First-principles data

compound	space group	system	functional	result	lab value
Rb2ZrCl4Br2(010) surface	C2/m	7.2 Å film	r2SCAN meta-GGA	E_vac − E_CBM 3.58 eV	-
cubic InN	-	indium-site zirconium, 6.25% Zr	r2SCAN meta-GGA	calculated energy gap between occupied and unoccupied states 0.000 eV; calculated largest eigenvalue gap in the neighborhood of the Fermi level 0.206 eV	undoped InN (zincblende, F-43m): band gap = 0.61 eV (direct)
InGa3BP5	R3m	-	HSE06 hybrid DFT	cell volume per atom 19.6 Å³/atom	-
InGa3P3Sb	Pm	neutral indium on the phosphorus site (next to 4 Ga), 32-atom cell, from the pure elements	DFT (PBEsol)	E_form 1.73 eV	-